Calculated properties

* Bi2ZnTiO6 in Pm: HSE06+D3 calculated least direct gap 3.54 eV, density 7.81 g/cm³, energy above competing phases 48 meV/atom